{"formula": "AsGa2In2P3", "sg": "R3m, No. 160", "case": "neutral H interstitial (H(i)), 48-site supercell", "xc": "DFT (r2SCAN)", "largest atomic shift in the host crystal [angstrom]": 0.487}